First-principles data

According to r²SCAN+rVV10, PaInAg2I8 (P-1) has an occupation n_5f per Pa atom of 1.7, an occupied Pa 5f band center relative to the valence band maximum of -1.86 eV, an occupation n_5p per I atom of 5.2 and an occupied I 5p band center relative to the valence band maximum of -2.57 eV.
According to r2SCAN, GaAu2Ag4 (P-1) has an occupation n_4p per Ga atom of 2.5 and an EF-referenced center of mass of the occupied Ga 4p partial DOS of -3.64 eV.
At the r2SCAN level, Ni2TmGe2 (I4/mmm) shows an occupation n_5d per Tm atom of 2.2, an EF-referenced center of mass of the occupied Tm 5d partial DOS of -2.99 eV, an occupation n_3d per Ni atom of 8.9, an EF-referenced center of mass of the occupied Ni 3d partial DOS of -2.14 eV, an occupation n_4s per Ge atom of 1.4 and an EF-referenced center of mass of the occupied Ge 4s partial DOS of -9.53 eV.
At the r²SCAN+rVV10 level, C17H22N2O2 (P1) shows an occupation n_2p per C atom of 2.8, an occupied C 2p band center relative to the valence band maximum of -4.72 eV, an occupation n_1s per H atom of 0.7, an occupied H 1s band center relative to the valence band maximum of -5.74 eV, an occupation n_2p per O atom of 4.8 and an occupied O 2p band center relative to the valence band maximum of -2.77 eV.
According to r2SCAN, MnPt3 (Cmmm) has an occupation n_3d per Mn atom of 5.5, an EF-referenced center of mass of the occupied Mn 3d partial DOS of -3.19 eV, an occupation n_5d per Pt atom of 9.0 and an EF-referenced center of mass of the occupied Pt 5d partial DOS of -3.54 eV.
According to r2SCAN, ScAlO3 (R-3) has an occupation n_3d per Sc atom of 1.2, an occupied Sc 3d band center relative to the valence band maximum of -2.39 eV, an occupation n_3p per Al atom of 0.6, an occupied Al 3p band center relative to the valence band maximum of -3.26 eV, an occupation n_2p per O atom of 5.1 and an occupied O 2p band center relative to the valence band maximum of -1.96 eV.
At the r2SCAN level, Ba2PdAgAl6 (R-3m) shows an occupation n_5p per Ba atom of 6.0, an EF-referenced center of mass of the occupied Ba 5p partial DOS of -14.05 eV, an occupation n_4d per Pd atom of 9.4, an EF-referenced center of mass of the occupied Pd 4d partial DOS of -4.53 eV, an occupation n_4d per Ag atom of 9.7 and an EF-referenced center of mass of the occupied Ag 4d partial DOS of -5.52 eV.
According to r2SCAN, Sn2RuY5 (Pnma) has an occupation n_4d per Y atom of 2.0, an EF-referenced center of mass of the occupied Y 4d partial DOS of -1.80 eV, an occupation n_4d per Ru atom of 7.6, an EF-referenced center of mass of the occupied Ru 4d partial DOS of -2.05 eV, an occupation n_5s per Sn atom of 1.3 and an EF-referenced center of mass of the occupied Sn 5s partial DOS of -7.47 eV.
At the r2SCAN level, RuMnMg2As2 (Ibam) shows an occupation n_4p per As atom of 4.3 and an EF-referenced center of mass of the occupied As 4p partial DOS of -4.27 eV.
At the r2SCAN level, Ba2CaAu4Ge3 (P-4m2) shows an occupation n_4p per Ge atom of 3.5 and an EF-referenced center of mass of the occupied Ge 4p partial DOS of -2.67 eV.
At the r²SCAN+U level, Li2FeVP4O14 (P1) shows an occupation n_3d per Fe atom of 5.6, an occupied Fe 3d band center relative to the valence band maximum of -7.23 eV, an occupation n_3d per V atom of 3.0, an occupied V 3d band center relative to the valence band maximum of -2.18 eV, an occupation n_3p per P atom of 1.1 and an occupied P 3p band center relative to the valence band maximum of -6.86 eV.
At the r2SCAN level, Mn2RhCu (Pmm2) shows an occupation n_3d per Mn atom of 5.6, an EF-referenced center of mass of the occupied Mn 3d partial DOS of -3.07 eV, an occupation n_4d per Rh atom of 8.5, an EF-referenced center of mass of the occupied Rh 4d partial DOS of -2.40 eV, an occupation n_3d per Cu atom of 9.7 and an EF-referenced center of mass of the occupied Cu 3d partial DOS of -2.94 eV.